First-principles data

| Compound | Space group | Method | Rigidity modulus [GPa] | Modulus of elasticity [GPa] |
|---|---|---|---|---|
| Hf3ZrO8 | P-4m2 | r2SCAN | 46 | 129 |
| Mo1 N4 Sc3 | No. 12 | r2SCAN | 174 | 416 |
| Zn7Ni8PdO16 | R-3m | r2SCAN+U | 83 | 218 |
| BaSi4O9 | P-6c2 | r2SCAN | 82 | 207 |